DFT results

## V_O–2H complex near the interface of a-Al2O3 on a-InGa3Zn2O8, a-InGa3Zn2O8 side of interface 1, d = 1.1 Å
TASK results
remark: one site in one model; shallow levels aren't counted; the passivant doesn't stay bonded at the defect; includes a wider rearrangement of the stack
stable charge with the Fermi level at the VBM of amorphous InGa3Zn2O8: 4 e
stable charge with the Fermi level at the CBM of amorphous InGa3Zn2O8: 0.00 e

## V_O + N near the interface of a-HfO2 on a-InGa3Zn2O8, a-InGa3Zn2O8 side of interface 1, d = 2.5 Å
HISS results
remark: one site in one model; shallow levels aren't counted; includes a wider rearrangement of the stack; its depth differs with its charge
stable charge with the Fermi level at the VBM of amorphous InGa3Zn2O8: 4 e
stable charge with the Fermi level at the CBM of amorphous InGa3Zn2O8: -1 e